Simulation summary

A Ga atom (bonded to 4 O; 3.18 Å from the defect) at an O vacancy (charge 0; the missing O was bonded to 1 In and 2 Ga; nearest metals In at 1.6 Å, Ga at 1.7 Å, Ga at 2.4 Å, Ga at 3.2 Å and Ga at 3.7 Å) in amorphous In-Ga oxide (In:Ga = 1:2) was studied in LAK on r²SCAN geometries (remark: such values missed their lab check; a learned potential made the glass), where its nuclear quadrupole coupling constant C_Q of ⁷¹Ga equals -10.8 MHz.